- Ga₃PAs₂ (Cc), (010) face, 11.8 Å slab: TASK electron affinity (EA) 3.56 eV
- Hf₅Ti₂C₇ (P1̄), Ta_Hf (site 3 of 3), 1/10 substitution: optB88-vdW (remark: doubtful: it includes the strain energy of another functional's geometry) substitution energy 0.31 eV